First-principles data

[r²SCAN] titanium diboride in P6/mmm, Sc at the Ti position, chemical-potential range limited by precipitation of the pure elements or by vacancies forming spontaneously, without other compounds as competing phases (remark: not checked against measurements; may not be converged with the cell's size): solution energy (Ti-rich, Sc from bulk Sc) = 0.58 eV, solution energy (B-rich, Sc from bulk Sc) = -2.79 eV
[r²SCAN+rVV10 on rescaled r²SCAN geometries] TaN in P-62m, I trapped at a vacancy of N, I next to 5 Ta and 6 N, including the vacancy's formation, I taken from I2 gas, removed N referred to the pure element (remark: not checked against measurements; the small cell strains the trapped impurity, raising its energy): solution energy (without zero-point energy) = 12.95 eV, solution energy (with zero-point energy from r2SCAN) = 12.99 eV
[RPBE on r²SCAN geometries] hafnium diboride in P6/mmm, Co at the Hf position (remark: not checked against measurements; may not be converged with the cell's size): solution energy (against bulk Co and bulk Hf) = 4.24 eV
[RPBE on rescaled r²SCAN geometries] titanium carbosilicide in P6₃/mmc, interstitial H, lowest-energy site, H referenced to gas-phase H₂ (remark: not checked against measurements): solution energy (without zero-point energy) = 0.53 eV, solution energy (with zero-point energy from r2SCAN) = 0.52 eV
[PBEsol on r²SCAN geometries] interstitial Sn in amorphous La₂O₃, charge state 0, averaged over the lowest-energy site in each cell (remark: not checked against measurements; a learned potential made the glass; the glass settled further in some cells; this method may prefer other sites): solution energy (against bulk Sn) = 1.42 eV, solution energy (against a free Sn atom) = -2.15 eV
[r²SCAN] an extra Ru atom in amorphous MgAl2O4, charge +3, Fermi level at mid-gap, mean over cells' lowest sites (remark: not checked against measurements; a learned potential made the glass): solution energy (against bulk Ru) = 5.11 eV, solution energy (against a free Ru atom) = -1.16 eV
[PBE0-D3(BJ) on r²SCAN+rVV10 geometries] Si₄₄O₆₆ model of amorphous SiOₓ with x = 1.5, one HF molecule, lowest-energy interstitial site of one cell, centre 2.74 Å from the nearest pristine host atom, shortest contact with the host H···O 1.75 Å (remark: not checked against measurements; the glass is a bond-switching model): solution energy (from the free gas, negative if bound) = -0.49 eV
[r²SCAN+rVV10 on rescaled r²SCAN geometries] iridium(IV) oxide in P4₂/mnm, S trapped at a vacancy of O, S coordination: 3 Ir + 1 O, incl. E_f of the O vacancy, μ_S from S₂(g), μ_O from elemental O (remark: not checked against measurements): solution energy (without zero-point energy) = 1.78 eV, solution energy (with zero-point energy from r2SCAN) = 1.85 eV
[PBEsol on r²SCAN geometries] dimolybdenum nitride in I4₁/amd, Os at the N position (remark: not checked against measurements; the host's order may not be its lowest; the perfect host can distort, which makes this less sure): solution energy (against bulk Os and N2) = 7.43 eV
[PBEsol on rescaled r²SCAN geometries] tungsten silicide in I4/mmm, He trapped at a vacancy of Si, He in a Si vacancy surrounded by 9 Si and 5 W, vacancy creation included, He supplied as gas, removed Si to pure Si (remark: not checked against measurements; vacancy energies converge slowly with the cell's size in this crystal): solution energy (without zero-point energy) = 4.08 eV, solution energy (with zero-point energy from r2SCAN) = 4.18 eV
[PBEsol on r²SCAN geometries] interstitial Mg in amorphous TaB₂, initially placed in the largest voids and relaxed, averaged over sites (remark: not checked against measurements; a learned potential made the glass): solution energy (against bulk Mg) = 1.15 eV
[r²SCAN+rVV10] ZrSiO₄ (amorphous), one N2 molecule, lowest-energy interstitial site of one cell, centre 2.47 Å from the nearest pristine host atom, shortest contact with the host N···O 2.62 Å (remark: not checked against measurements; a learned potential made the glass): solution energy (from the free gas, negative if bound) = 0.18 eV, zero-point correction to the solution energy = 0.05 eV
[RPBE on r²SCAN geometries] AlMo₃ in Pm3̄n, Ge at the Al position (remark: not checked against measurements): solution energy (against bulk Ge and bulk Al) = 0.32 eV
[optB86b-vdW on r²SCAN geometries] nickel monoaluminide in Pm3̄m, Be at the Al position, chemical-potential range limited by precipitation of the pure elements or by vacancies forming spontaneously, without other compounds as competing phases (remark: not checked against measurements): solution energy (Ni-rich, Be from bulk Be) = -0.55 eV, solution energy (Al-rich, Be from bulk Be) = 0.51 eV
[r²SCAN] Nb₄N₃ in I4/mmm, Zn at the N position, lowest of the nonequivalent sites, elemental-reference or zero-vacancy-energy bounds for the rich limits, equilibrium with other compounds disregarded (remark: not checked against measurements): solution energy (Nb-rich, Zn from bulk Zn) = 3.87 eV, solution energy (N-rich, Zn from bulk Zn) = 6.04 eV
[HSE06 on r²SCAN geometries] extra Ir atom in borophosphosilicate glass with 3 B and 2 P per 14 Si, charge state +2, EF at midgap, averaged over the lowest-energy site of each cell (remark: not checked against measurements; the glass is a bond-switching model): solution energy (against a free Ir atom) = -0.31 eV